Simulation summary

PbFBr [Cmcm], P21/m symmetry prior to optimization by LAK (remark: doubtful: it includes the strain energy of another functional's geometry) -> E − E(Cmcm) 0.07 meV/atom